Relaxed structures from a DFT study of interstitial O near the interface of SiO2 on 4H-SiC(1-100)

They can include metastable forms and reference structures, such as a clean host or a free molecule. Learned potentials proposed many of the starting structures, and made any amorphous part.

A periodic cell (C160H8O139Si224, charge -1, net moment 1 μB), relaxed in HSE06:
531
Lattice="12.3112 10.0772 0 -12.3112 10.0772 0 -0.1149 0.7693 25.09" pbc="T T T"
Si -1.445 15.212 0.024
Si -4.681 5.138 0.206
Si 4.556 5.255 0.169
C -4.539 7.036 0.224
C 7.752 7.03 0.202
C -7.694 7.174 0.171
C 4.624 7.171 0.154
H -9.267 10.012 0.19
H 3.052 10.012 0.185
Si 4.537 15.337 0.189
Si 1.491 5.276 0.336
C 1.504 7.164 0.254
Si 1.477 15.348 0.33
C 1.5 17.243 0.256
Si -1.551 5.114 0.379
C -1.558 7.001 0.382
C -1.57 17.083 0.358
Si -3.102 12.938 1.045
C -6.17 14.636 1.007
Si 3.044 2.769 1.13
Si -9.246 7.746 1.144
Si 3.075 7.744 1.134
Si 6.179 7.739 1.069
Si -6.132 7.759 1.069
Si -6.174 12.754 1.124
Si 3.033 12.845 1.132
C 6.082 14.63 1.069
Si -0.003 2.629 1.182
C -3.151 4.515 1.152
C 0.003 4.515 1.201
C 3.056 4.661 1.193
Si -3.086 7.714 1.228
Si -0.022 7.745 1.193
Si 9.216 7.668 1.228
C -9.256 9.614 1.213
C -6.129 9.64 1.177
C -3.11 9.582 1.213
C -0.067 9.62 1.21
C 3.056 9.613 1.208
C 6.179 9.63 1.176
C 9.201 9.598 1.206
Si -0.027 12.709 1.154
Si 6.104 12.745 1.157
C -0.043 14.595 1.157
C 3.042 14.739 1.196
Si -0.036 17.812 1.181
C -0.068 19.696 1.212
Si -3.116 2.671 1.253
O -3.107 14.448 1.919
C 1.544 2.071 2.044
Si -7.701 10.271 2.026
Si 1.506 10.259 2.045
Si 4.604 10.261 2.032
C -7.738 12.169 1.996
C -4.635 12.198 2.028
C -1.579 12.18 2.036
C 1.534 12.151 2.028
C 4.558 12.161 2.017
C -1.557 2.055 2.092
Si 7.677 10.236 2.105
Si 10.729 10.233 2.112
Si -10.801 10.254 2.054
Si -4.62 10.292 2.079
Si -1.591 10.281 2.084
C 7.642 12.137 2.086
Si -6.193 5.204 2.885
Si -3.122 5.191 2.934
Si 6.16 5.207 2.864
C -6.153 7.104 2.865
C 3.068 7.125 2.925
C 6.162 7.107 2.869
Si -0.052 15.266 2.944
C -0.027 17.17 2.948
C 3.061 17.203 2.931
Si -0.017 5.189 2.963
Si 3.066 5.238 2.953
C -3.093 7.079 2.974
C -0.016 7.088 2.954
Si 3.049 15.315 2.956
C -3.095 17.169 3.013
Si -3.1 15.31 3.232
Si -1.558 2.688 3.846
Si 1.529 2.697 3.822
C -4.661 4.577 3.813
C -1.572 4.574 3.829
C 1.527 4.587 3.85
C 4.612 4.593 3.798
Si -7.699 7.745 3.787
Si -4.637 7.737 3.813
Si -1.554 7.732 3.839
Si 1.524 7.738 3.825
Si 4.616 7.738 3.79
Si 7.665 7.729 3.842
C -10.802 9.623 3.833
C -7.705 9.633 3.81
C -4.631 9.629 3.843
C 1.509 9.625 3.826
C 4.604 9.628 3.815
Si -7.718 12.779 3.788
Si -4.637 12.797 3.804
Si -1.568 12.789 3.813
Si 1.513 12.776 3.81
Si 4.575 12.776 3.803
Si 7.658 12.767 3.839
C 1.51 14.667 3.839
C 4.592 14.667 3.813
Si 1.516 17.81 3.827
C -1.567 9.623 3.85
C 7.675 9.614 3.868
C 10.748 9.612 3.876
C -4.7 14.686 3.929
Si -1.548 17.804 3.865
C -1.517 14.677 3.958
Si -0.018 0.177 4.732
C -0.016 2.073 4.719
Si 9.212 10.25 4.746
Si -9.251 10.254 4.699
Si -6.173 10.265 4.703
Si -3.099 10.267 4.726
Si -0.025 10.26 4.716
Si 3.053 10.254 4.699
Si 6.128 10.256 4.716
C 6.116 12.149 4.699
C 9.208 12.147 4.727
C -9.25 12.151 4.699
C -6.181 12.154 4.684
C -3.101 12.163 4.715
C -0.026 12.153 4.707
C 3.047 12.15 4.701
Si -4.647 5.222 5.588
Si -1.567 5.221 5.599
Si 1.515 5.22 5.618
Si 4.601 5.219 5.583
C -7.707 7.118 5.577
C -4.638 7.116 5.592
C -1.557 7.113 5.613
C 1.519 7.114 5.612
C 4.606 7.117 5.581
C 7.669 7.12 5.626
Si 1.509 15.296 5.619
Si 4.594 15.299 5.585
C -1.553 17.195 5.646
C 1.515 17.191 5.615
Si -4.676 15.304 5.665
Si -1.532 15.303 5.683
Si -0.027 2.703 6.485
C -3.101 4.592 6.485
C -0.036 4.593 6.5
C 3.06 4.591 6.496
Si -6.172 7.744 6.471
Si -3.098 7.744 6.486
Si -0.025 7.74 6.5
Si 3.065 7.736 6.483
Si 6.134 7.745 6.489
C -9.258 9.626 6.481
C -6.173 9.63 6.479
C -3.092 9.632 6.499
C -0.025 9.627 6.496
C 3.052 9.625 6.481
C 6.134 9.631 6.491
C 9.219 9.631 6.518
Si -9.258 12.777 6.467
Si -6.18 12.776 6.454
Si -3.096 12.786 6.487
Si -0.029 12.778 6.481
Si 3.045 12.778 6.468
Si 6.128 12.778 6.46
Si 9.215 12.78 6.494
C -6.208 14.663 6.512
C -3.1 14.676 6.523
C 3.059 14.669 6.497
C 6.126 14.666 6.468
Si -3.098 17.82 6.512
Si -0.02 17.819 6.519
Si 3.063 17.814 6.482
C -0.02 19.706 6.509
C -0.011 14.667 6.551
C -7.717 12.15 7.327
C 4.591 12.153 7.327
C -1.554 2.087 7.399
C 1.506 2.078 7.358
Si -10.795 10.261 7.376
Si -7.715 10.256 7.35
Si -4.633 10.264 7.364
Si -1.556 10.266 7.388
Si 1.511 10.258 7.37
Si 4.591 10.259 7.354
Si 7.675 10.262 7.375
Si 10.759 10.265 7.4
C -4.641 12.157 7.353
C -1.556 12.165 7.397
C 1.503 12.151 7.358
C 7.668 12.156 7.355
C -6.163 7.116 8.242
Si 6.127 15.301 8.231
Si -3.099 5.228 8.259
Si -0.046 5.225 8.279
Si 3.058 5.22 8.281
C -3.097 7.121 8.265
C -0.035 7.117 8.287
C 3.065 7.115 8.272
C 6.144 7.115 8.259
Si -6.198 15.3 8.259
Si -3.099 15.305 8.288
Si -0.032 15.301 8.311
Si 3.059 15.297 8.282
C -3.096 17.198 8.288
C -0.03 17.194 8.305
C 3.066 17.192 8.272
Si 1.492 2.696 9.123
C -4.651 4.595 9.094
C 1.491 4.587 9.148
Si -7.685 7.731 9.138
Si -4.632 7.749 9.144
Si 1.516 7.741 9.149
Si 4.622 7.732 9.146
C -7.71 9.614 9.119
C -4.626 9.634 9.139
C 4.598 9.615 9.121
C 7.684 9.634 9.147
Si -7.715 12.78 9.076
Si -4.645 12.786 9.118
Si 1.492 12.772 9.123
Si 4.596 12.782 9.075
Si 7.667 12.786 9.117
C -4.656 14.673 9.113
Si -1.555 2.713 9.182
C -1.581 4.605 9.21
C 4.603 4.591 9.183
Si -1.578 7.749 9.177
Si 7.676 7.748 9.158
C -10.803 9.629 9.158
C -1.552 9.638 9.169
C 1.504 9.628 9.151
C 10.763 9.638 9.18
Si -1.555 12.79 9.183
C -1.577 14.683 9.23
C 1.504 14.662 9.166
C 4.614 14.671 9.166
Si -1.575 17.825 9.193
Si 1.521 17.82 9.159
C -9.255 12.122 9.909
C 3.057 12.123 9.907
Si -9.244 10.226 10.005
Si 3.063 10.227 10
Si -6.178 10.265 9.984
Si -3.091 10.276 10.037
Si 6.13 10.265 9.988
Si 9.221 10.276 10.043
C -6.199 12.147 9.955
C 6.112 12.148 9.953
C -3.113 12.159 10.018
C 9.199 12.158 10.016
C -0.01 2.097 10.104
Si -0.022 10.27 10.074
C -0.01 12.174 10.103
Si -0.016 20.347 10.083
Si -4.66 5.236 10.837
Si 1.482 5.235 10.912
C -7.641 7.114 10.925
C -4.628 7.135 10.93
C 1.518 7.126 10.928
C 4.665 7.114 10.932
C 7.681 7.136 10.942
Si -4.663 15.313 10.852
Si 1.491 15.312 10.923
C 1.524 17.203 10.937
Si 4.645 5.22 10.985
Si -1.594 5.258 11.013
C -1.601 7.152 10.986
Si -1.592 15.335 11.03
Si 4.653 15.298 10.974
C -1.597 17.229 11.001
Si -9.274 12.777 11.603
Si 3.04 12.778 11.601
C 3.029 4.587 11.741
Si -6.241 12.755 11.704
Si 6.071 12.755 11.702
C 3.042 14.665 11.742
C -3.191 4.567 11.778
Si 3.109 7.697 11.769
Si -6.132 7.808 11.821
Si -0.032 7.762 11.8
Si 6.175 7.808 11.829
C -9.231 9.569 11.789
C 3.076 9.569 11.782
C -6.17 9.681 11.751
C -3.088 9.699 11.828
C 6.139 9.682 11.755
C 9.224 9.7 11.832
Si -3.101 12.766 11.787
Si 9.211 12.766 11.784
C -3.192 14.646 11.792
C 6.211 14.628 11.847
Si -0.026 17.838 11.812
Si 3.117 17.774 11.771
Si -0.01 2.753 11.915
C -0.046 4.649 11.921
Si -3.137 7.823 11.864
C -0.021 9.627 11.87
Si -0.01 12.83 11.915
C -6.106 14.628 11.857
C -0.039 14.726 11.93
Si -3.136 17.9 11.872
C -0.013 19.703 11.882
C 1.616 2.053 12.646
Si -7.714 10.283 12.641
Si 4.591 10.282 12.639
C 1.618 12.131 12.64
C -7.795 12.172 12.584
C -4.706 12.202 12.629
C 4.518 12.171 12.581
C 7.606 12.203 12.626
C -1.573 2.09 12.704
Si -10.736 10.225 12.683
Si 1.567 10.226 12.663
Si -4.66 10.337 12.657
Si 7.65 10.337 12.659
C -1.573 12.167 12.704
Si -1.549 10.296 12.779
Si 10.766 10.296 12.781
O -3.616 4.944 13.132
O -3.621 15.019 13.146
O 3.275 6.924 13.222
O 3.291 17.003 13.224
O -0.081 7.101 13.301
O -0.07 17.176 13.312
Si 2.979 5.336 13.44
Si 2.995 15.414 13.442
O -5.925 7.509 13.45
O 6.383 7.512 13.458
O -3.341 7.572 13.496
Si -5.163 14.522 13.517
Si 7.154 14.525 13.508
O -3.341 17.651 13.502
Si 0.076 5.508 13.606
Si 0.089 15.581 13.613
H -1.64 2.478 13.728
H -1.639 12.555 13.729
O 2.121 2.528 13.927
O 2.124 12.599 13.924
O -4.998 12.91 13.87
O 7.317 12.914 13.864
H -7.672 9.833 14.047
H 4.625 9.832 14.045
Si -8.551 12.861 14.114
Si 3.762 12.858 14.112
O 1.556 5.251 14.185
O -10.571 9.725 14.216
O -4.701 9.733 14.172
O 1.711 9.71 14.187
O 7.61 9.736 14.175
O 1.571 15.329 14.187
O 3.991 4.408 14.316
Si -4.655 8.108 14.321
Si 7.656 8.11 14.324
O 4.002 14.481 14.317
O -1.494 9.843 14.355
O 10.829 9.84 14.355
O -5.681 5.118 14.846
O -0.925 5.09 14.802
O -0.912 15.156 14.804
O -5.692 15.197 14.85
O -8.121 12.176 15.486
O 4.19 12.176 15.485
Si 1.748 9.018 15.637
O 2.781 7.765 15.727
O 2.798 17.833 15.748
Si 1.771 19.093 15.663
O -4.661 7.839 15.915
O 7.655 7.839 15.916
Si -1.134 9.434 15.885
Si -1.118 19.508 15.882
O 0.227 8.546 15.952
O 0.245 18.625 15.957
Si -0.977 4.696 16.369
Si -0.98 14.768 16.372
Si 6.105 15.248 16.37
Si -6.221 15.261 16.372
O -1.303 3.114 16.466
O -7.233 6.424 16.457
O 5.056 6.433 16.454
O -1.307 13.187 16.474
O -2.364 8.7 16.596
O -2.348 18.77 16.588
O -10.016 10.111 16.747
O 2.275 10.145 16.683
Si -8.32 7.54 16.837
Si 3.963 7.547 16.827
O -0.809 10.714 16.792
O 11.513 10.717 16.783
Si -8.117 12.93 16.918
Si 4.185 12.935 16.915
O -6.837 13.886 16.958
O 5.474 13.881 16.958
O 2.947 3.86 17.112
O 0.447 4.939 17.137
O -2.183 5.475 17.086
O -7.679 9.036 17.093
O 4.592 9.045 17.102
O 2.94 13.946 17.107
O -2.197 15.551 17.064
O -4.883 5.274 17.239
Si -3.814 8.374 17.229
Si 8.512 8.374 17.222
O 0.438 15.014 17.151
O -4.904 15.383 17.245
Si -0.624 2.048 17.474
Si -0.627 12.122 17.483
O 0.923 2.438 17.718
Si -8.71 10.16 17.718
Si 3.548 10.18 17.691
O 0.922 12.511 17.718
Si 1.523 3.937 17.847
O 7.787 9.668 17.93
O -8.121 11.658 17.925
O 4.161 11.664 17.923
Si 1.519 14.01 17.852
Si -3.516 5.553 17.999
O -4.541 9.655 17.958
Si -3.523 15.633 17.988
O 3.205 7.125 18.199
O 3.26 17.201 18.224
O -3.649 7.16 18.322
O -3.63 17.241 18.317
O -1.288 2.139 18.933
O -1.285 12.215 18.944
O -3.43 4.4 19.147
O 3.06 9.635 19.135
O -3.433 14.449 19.106
O -9.112 9.614 19.188
O 1.787 4.343 19.384
O 1.79 14.407 19.39
Si 3.252 8.068 19.52
Si -4.326 10.221 19.5
Si 7.999 10.249 19.466
Si -8.994 8.036 19.566
O 9.559 9.812 19.63
O -2.762 9.804 19.658
O 7.878 11.909 19.734
O -4.459 11.883 19.762
O 4.738 7.902 20.096
O -7.529 7.776 20.184
Si -3.8 13.36 20.285
Si 8.539 13.356 20.299
O 2.028 7.635 20.443
O -0.65 8.188 20.386
O 6.947 9.413 20.418
O 2.04 17.733 20.447
O -0.66 18.252 20.386
Si -1.058 2.173 20.536
O -5.34 9.327 20.454
Si -1.075 12.267 20.551
Si -1.681 9.395 20.784
Si -1.687 19.469 20.769
Si 1.18 4.351 20.882
Si 1.191 14.424 20.893
O 0.171 3.096 21.013
O 6.892 6.757 20.983
Si 6.056 8.146 20.982
O 0.158 13.188 21.029
O -2.432 2.817 21.084
O 0.368 5.751 21.061
Si 0.579 7.359 21.085
Si -6.222 8.078 21.082
O 11.493 10.736 21.061
O -0.839 10.752 21.084
O -2.459 12.912 21.078
O 0.396 15.835 21.067
Si 0.587 17.445 21.085
O -5.393 6.69 21.256
O -4.616 14.319 21.343
O 7.747 14.269 21.416
O 2.402 4.145 21.955
O -2.667 8.951 21.973
O 9.613 9.002 21.953
O 2.427 14.214 21.954
Si -4.675 15.816 22.018
Si -4.532 5.645 22.169
O -3.081 6.398 22.343
O -3.232 16.558 22.322
O 5.485 8.344 22.475
O -6.818 8.358 22.547
O 0.633 7.89 22.592
O 0.615 17.987 22.591
Si -2.937 7.847 23.088
O -9.374 8.947 23.134
O 2.953 8.945 23.129
Si -3.027 17.995 23.078
O -5.447 15.784 23.444
Si 2.717 4.496 23.507
Si 2.764 14.57 23.503
Si -7.839 8.923 23.64
Si 4.498 8.904 23.608
O -4.996 5.452 23.724
Si 1.426 8.777 23.665
O -11.535 10.296 23.713
O 0.795 10.287 23.709
O 4.993 10.466 23.747
Si 1.411 18.859 23.671
O 4.052 5.414 23.759
O -7.365 10.486 23.773
O 4.12 15.47 23.766
H -0.9 15.958 23.794
O 1.429 5.396 23.931
O -4.299 8.178 23.939
O 7.945 8.305 23.944
O -4.677 10.829 23.869
O -1.799 10.803 23.914
O 10.504 10.946 23.917
O 7.659 10.98 23.882
O 1.502 15.497 23.918
H -1.622 5.453 24.062
O -1.659 8.046 24.06
O -1.764 18.259 24.063
Si -0.322 1.026 24.591
O 2.85 3.248 24.575
Si -3.24 11.123 24.616
Si -0.328 11.076 24.579
Si -6.124 11.158 24.567
Si 6.185 11.173 24.576
Si 9.08 11.251 24.636
O 2.873 13.325 24.575
O -6.319 12.768 24.738
O -0.083 2.641 24.792
O -3.238 12.685 24.824
O -0.101 12.695 24.765
O 5.961 12.779 24.769
O 9.091 12.873 24.85
C -3.19 15.163 24.893
Si -4.831 15.981 24.974
